Computed values

Q: What does PBE+D3(BJ) give for wurtzite CdSe [P63mc] (remark: without LO-TO splitting)?
A: The top zone-centre optical mode is 186 1/cm.